Simulation summary

Calculations on BH2N(C(CH3)(NCH3))(CH3) adsorbed on Co(0001) with optB88-vdW//rev-vdW-DF2 (remark: the same calculation in rev-vdW-DF2 missed its lab check on binding energies; a lower, chelated state may have been missed) yield a ΔG of adsorption at 400 °C and a pressure of 10 Pa, harmonic adsorbate model of -0.20 eV.

With optB88-vdW//rev-vdW-DF2, we obtain for SiH3 adsorbed at Ru(10-15) with 2.4 nm⁻² of pre-adsorbed Me-amd (1.69 nm² cell, Me-amd: N,N'-dimethylacetamidinate) (remark: the same calculation in rev-vdW-DF2 missed its lab check on clean surfaces; an adsorbed state may be short-lived) a formation energy referenced to gas-phase SiH4 and H2 of -2.05 eV.

Calculations on an Al atom (in AlCl2; bonded to 2 Cl, and to 2 O of the surface) of the adsorbed product of the step O-H* + AlCl3 → O-AlCl2* + HCl on hydroxylated cubic bixbyite In2O3(111) (3.4 bridging OH/nm²) (coverage 0.56 per nm²) with PBEsol ΔSCF on r2SCAN+rVV10 geometries (remark: not checked against measurements; the product may have lower forms) yield an Al 2p3/2 binding energy shift relative to Al bonded to 3 Cl in gas-phase AlCl3 of -3.87 eV.

Calculations on the band of the antisymmetric Ga-N stretch of N bonded to three Ga and Si (mixed with the Ga-N stretch of N bonded to two C and Ga; the lower in wavenumber of 2 such; one mode per cell) at the reacting site after the step SiMe3(NMe2) → SiMe3* + NMe2* on pristine GaN(10-10) (1.0 nm² cell) with r2SCAN+rVV10 (remark: the product may have lower forms) yield a mean bond length ⟨r⟩ of the stretching bonds of 2.012 angstrom, a Cartesian IFC between the bonded atoms in the bond direction of 5.1 eV/Å² and a weight of the assigned motion in the band of 50 %.

Calculations on the conversion of HOCl and SiH3(GeH3) to HCl and SiH2(OH)(GeH3) in an aqueous medium (undissociated molecules at 1 mol/L in pure water, no explicit solvent) with PBE0-D3(BJ)/SMD//B3LYP-D4 (remark: checked against only a few measurements) yield a ΔG at 25 °C of -317.4 kJ/mol.

With optB86b-vdW on r2SCAN geometries, we obtain for Mg substituting for Si in NbSi2 (space group #180) (remark: not checked against measurements) a solution energy of Mg relative to bulk Mg and bulk Si of 1.33 eV.

Calculations on an O atom (bonded to 3 In; 3.40 Å from the defect) at an O vacancy holding two H (charge 0; as two H on metals; the missing O was bonded to 2 In and 1 Zn; nearest metals Zn at 2.0 Å, In at 2.2 Å, In at 2.5 Å, Zn at 2.7 Å and In at 3.5 Å) in In-Zn-O in the amorphous phase (In:Zn at. ratio 5:1) with r2SCAN (remark: not checked against measurements; a learned potential made the glass; includes a lasting rearrangement of the glass; with the core hole its sign may differ) yield an initial-state contribution to the O 1s binding energy shift from the average over O atoms in the defect-free film of -0.59 eV and an O 1s binding energy shift without final-state effects, relative to the same atom in the absence of the defect of -0.10 eV.

Calculations on the Ar interstitial in TaN (space group #189) (under 1 bar of Ar, if no compound forms) with PBEsol on rescaled r2SCAN geometries (remark: not checked against measurements; the small cell strains the interstitial, raising its energy) yield a log10 of the argon solubility (atoms per host atom) at 100 °C of -179.4, a log10 of the argon solubility (atoms per host atom) at 400 °C of -102.9 and a log10 of the argon solubility (atoms per host atom) at 800 °C of -67.5.

With r2SCAN+rVV10//rev-vdW-DF2, we obtain for CH adsorbed on a MnP-type RhSi(011) slab (axes b < a < c), Si-terminated and precovered with 12.6 Si per nm² (1.58 nm² cell) (remark: the same calculation in rev-vdW-DF2 missed its lab check on clean surfaces; the search may have missed a lower arrangement of the layer) a formation energy referenced to gas-phase CH4 and H2 of 0.02 eV and a ΔE_ads relative to the clean surface (positive = weaker adsorption) of -2.04 eV.

Calculations on CH3CH(CH2)CH3 adsorbed on Al-terminated θ-CuAl2(001) precovered with 2.7 (Cp) per nm² (1.83 nm² cell) with RPBE//rev-vdW-DF2 (remark: the same calculation in rev-vdW-DF2 missed its lab check on clean surfaces; the layer rearranges into a higher form than its reference, and a lower one may exist) yield a formation energy referenced to gas-phase CH4 and H2 of 4.35 eV.

With r2SCAN, we obtain for C on As's site next to a vacancy of As in zinc-blende AlAs (space group F-43m) (charge +2, Cs symmetry, local vibrational mode: the 7th highest of 8, in a phonon gap) (remark: its lab check passed, but had no case like this; the structure may be metastable in r2SCAN) a harmonic vibrational frequency shift on substituting ¹³C for the defect's ¹²C of -1.1 cm-1.

Calculations on Ru substituting for Si in 4H-SiC (space group #186) (4H polytype, hexagonal (h) Si site, charge +1, 1 unpaired electron, no free-carrier scattering, 1e20 defects/cm³, 300 K, relaxation-time approximation) with PBEsol (partly with r2SCAN force constants) + T-matrix and Boltzmann transport (remark: the same calculation in r2SCAN missed its lab check on dopants that give free carriers; the defect's scattering is probably a little low; leaves out scattering by the defect's spin or reorientation; rough, as its electronic state depends on the k-points; the force constants are rough; sensitive to a small gap between the defect's levels) yield a ν at 50% cumulative κL of 2.5 THz and a mean free path below which phonons carry 50% of the heat of 1300 nm.